DFT results

An Y-for-Zr substitution in ordered Hf0.5Zr0.5O2 (space group #7) (total spin moment of 2 μB in the +1 charge state and 1 μB in the 0 charge state) was studied in DD-r2SCAN (remark: the same atoms are lower as another defect; such values missed their lab check), where its effective phonon energy at charge +1, +1/0 configuration coordinate equals 30 meV, its Franck–Condon shift d_FC in charge state 0, from the geometry of charge state +1 equals 1.29 eV, its Huang–Rhys factor in charge state 0, starting from the geometry of charge state +1 equals 34, its effective phonon energy at charge 0, +1/0 configuration coordinate equals 33 meV and its emission linewidth at 0 K for electron capture by the +1 charge state equals 0.55 eV.